Simulation summary

- low-density amorphous structure of InGaZnO4 at 5.24 grams per cubic centimetre, In atom (bonded to 5 O; 3.76 Å from the defect) at an O vacancy holding one H (charge -1; as H on metal; the missing O was bonded to 1 Ga and 2 Zn; nearest metals Zn at 1.6 Å, Ga at 1.7 Å, Zn at 2.1 Å, Zn at 2.8 Å and Zn at 3.7 Å): LAK on r2SCAN geometries (remark: such values missed their lab check, which had only other elements; a learned potential made the glass; it may ionize in a larger cell; metals trap two of the electrons, and in HSE06 such forms are almost never as stable as charge +1) quadrupole coupling C_Q of ¹¹⁵In -197 MHz